- hexagonal La2O3 (P-3m1), pair made of Ge replacing La and F replacing O, charge -1, spin 1/2, on the O site with 4 La at a mean 2.39 Å, about C1 symmetry, nucleus: La with 7 O at 2.34 to 3.10 Å, 3.72 Å from the atom with the most spin: HSE06 (remark: this charge is never the stable one; the isotropic part lacks core polarization) isotropic part of the ¹³⁹La hyperfine tensor 9.76 MHz, anisotropic HF constant b of ¹³⁹La (defined by A∥ = a + 2b) 3.12 MHz
- ordered Hf0.5Zr0.5O2 (Pc), N interstitial, μ_tot(q = +5) = 0 μB, μ_tot(q = +4) = 1 μB, q = +4 in a metastable atomic configuration: HSE06 + one-dimensional multiphonon theory (remark: one charge is never the lowest (negative U); an unsure charge correction; the carrier changes its orbital on the way; one vibration describes it poorly; a lower structure may be missing; from an extrapolated curve; other routes probably dominate; near or past the s-wave limit, so it only shows fast capture; such values missed their lab check badly, and real capture can be far faster) electron capture cross-section σ_n at room temperature via direct multiphonon emission, defect charge q = +5 before capture 3.6e-14 cm², electron capture cross-section σ_n at 150 K via direct multiphonon emission, defect charge q = +5 before capture 8e-14 cm², electron capture cross-section σ_n at 450 K via direct multiphonon emission, defect charge q = +5 before capture 2.1e-14 cm², C_n (300 K, direct multiphonon capture, defect charge q = +5 before capture) 3.1e-07 cm³/s, thermal activation energy of σ_n near 300 K, electron capture at q = +5 -0.03 eV
- amorphous In-Ga-O with In:Ga = 2:1, O atom (neighbours Ga at 2.08 Å (which has 5 O), In at 2.17 Å (4 O), In at 2.25 Å (5 O), In at 2.32 Å (6 O); 3.05 Å from the defect) at an O vacancy (charge +2; the missing O was bonded to 3 In; nearest metals In at 2.3 Å, In at 2.6 Å, Ga at 2.9 Å, In at 3.3 Å and Ga at 3.4 Å): r2SCAN (remark: such values missed their lab check; a learned potential made the glass) C_Q(¹⁷O) 5.29 MHz, electric field gradient asymmetry parameter 0.77
- clean Co(0001), surface Co atom (bonded to 9 Co, and to B and Cl of the adsorbate; 0.1 Å above the adsorbate-free surface's top heavy atom; one of 3 alike) beside the adsorbed product of the step BCl3 → BCl2* + Cl*, at a coverage of 1.19/nm²: RPBE ΔSCF on r²SCAN+rVV10 geometries (remark: its lab check passed, but had no case like this; its calibration, in a metal, may not carry over; the product may have lower forms; about the mean of a spin-split line) BE(Co 2p3/2) relative to the Fermi edge with single-line experimental calibration 778.22 eV
- α-cristobalite SiO2(101) slab bearing 4.9 single silanols (≡Si-OH) per square nanometer of surface, band of the antisymmetric deformation of CH3 bonded to Hf (2 modes per cell) at the reacting site after the step O-H* + HfCp2Me2 → O-Hf(C5H5)2Me* + CH4, 1.6 nm² surface cell: r²SCAN+rVV10 (remark: not checked against measurements; the product may have lower forms) out-of-plane IR intensity per cell 2.6 km/mol
- wet-etch step in which aqueous OH⁻ breaks the SiH-Si bond at a Si(111)-like corner of the H-capped Si10 cage, plus 3 explicit H2O, etchant conc. 1 M, proceeding associatively: LC-ωPBE-D3(BJ)/SMD//B3LYP-D4 (remark: this method missed its lab check) ΔG(separated reactants → reactant complex) at 25 °C 30.2 kJ mol⁻¹, G(TS1) − G(separated reactants) for Si–O formation at 25 °C 64.5 kJ mol⁻¹, relative Gibbs energy of intermediate 1 (adduct, 25 °C, separated reactants = 0) 48.5 kJ mol⁻¹, ΔG(IM2) relative to isolated reactants (bond cleaved, new group on central atom, T = 25 °C) 47.8 kJ mol⁻¹, relative Gibbs energy of the third transition state (hydrogen transfer, 25 °C, separated reactants = 0) 76.2 kJ mol⁻¹, G(product complex) − G(separated reactants) at 25 °C -32.6 kJ mol⁻¹
- gaseous Si(tBu)F2, name: (tert-butyl)difluorosilicon: binary-encounter-Bethe (BEB) theory on G0W0 levels//ωB97X-D3(BJ) (remark: not checked against measurements) electron energy at the ionization cross section maximum 81 eV
- TaC (Fm-3m), Ga migration by the vacancy mechanism, on C's site, paired with a vacancy of C: RPBE on r²SCAN geometries (remark: the same calculation in r2SCAN missed its lab check) diffusion activation energy at constant vacancy concentration 3.14 eV
- InP (F-43m), Ni substituting for In at the In core of a 30° Shockley partial, Burgers vector 1/6⟨112⟩, line along ⟨110⟩, glide plane (111), core structure: glide set, with its core atoms paired along the line, one defect per 16.7 Å of line: r2SCAN (remark: this method missed its lab check in Si) defect–dislocation interaction energy, attraction counted as positive, Fermi energy 0.56 eV above the valence band edge 0.90 eV, defect–dislocation interaction energy, attraction counted as positive, Fermi energy 1.01 eV above the valence band edge 0.42 eV
- beta-Ga2O3 (C2/m), pair made of Si replacing Ga and Li replacing Ga, charge +1, at a 4-fold site of Ga, C1 symmetry, local vibrational mode: the 3rd highest of 3, mainly a stretch of O-Si: r2SCAN (remark: its lab check passed, but had no case like this; may lie within the host's longitudinal optical band) harmonic wavenumber 843 cm⁻¹, harmonic frequency with the defect's ²⁸Si replaced by ³⁰Si 836 cm⁻¹
- clean Si(111) 2×2 adatom reconstruction, band of the rock of AsH2 bonded to Si (one mode per cell) at the reacting site after the step AsH3(g) → AsH2* + H* (at an adatom and the nearest rest atom (bare Si and bare Si)), 1.5 nm² surface cell: PBEsol (remark: not checked against measurements; the product may have lower forms; rough, from few k-points) in-plane IR intensity per cell (x + y) 38 km/mol
- amorphous Ga-Zn-O with Ga:Zn = 2:1, O atom (bonded to 1 Ga and 3 Zn; 2.85 Å from the defect) at an O vacancy holding two H (charge +2; as one H on metal and a hydroxyl; the missing O was bonded to 2 Ga and 2 Zn; nearest metals Ga at 1.9 Å, Zn at 1.9 Å, Ga at 2.4 Å, Zn at 2.5 Å and Zn at 3.3 Å): HSE06 on r²SCAN geometries (remark: such values missed their lab check; a learned potential made the glass) C_Q(¹⁷O) 1.80 MHz
- reaction cyclo[CCHCHCHCH]* → cyclo[CCCHCHCH]* + H* on Mo/N-terminated β-Mo2N(001): r²SCAN+rVV10//rev-vdW-DF2 (remark: not checked against measurements) ΔE_rxn (species adsorbed separately) -0.05 eV
- MoSi2 (I4/mmm), Mo randomly substituted for Si, 5% of Si sites or 3.2 defects per 100 total sites, initial magnetic moments parallel: PBEsol (remark: relaxed without spin) mean absolute value of the on-site magnetic moments m_i 0.00 μ_B, highest absolute value of the atom-resolved magnetic moments m_i 0.00 μ_B
- charge-compensated Ho-doped tetragonal ZrO2 (P42/nmc) with Ho on 6.25% of cation sites and vacancies on 1.56% of O sites, fully relaxed, single Zr30Ho2O63 SQS: r2SCAN (remark: the same calculation in r2SCAN+rVV10 missed its lab check) relative energy (polar Pca2_1 phase = 0) 3.9 meV per formula unit
- H2_ads → 2 H_ads on Rh(111) (CHC precoverage = 4.0 nm⁻²), supercell area of 1.01 nm²: harmonic transition-state theory on optB88-vdW//rev-vdW-DF2 (remark: the same calculation in rev-vdW-DF2 missed its lab check on clean surfaces' barriers; the surface itself rearranges) log10(k_rev/s⁻¹) at 300 °C, per site at unit coverages 6.3, log10 of the reactive sticking coefficient at 300 °C, neglecting site blocking by the layer -0.2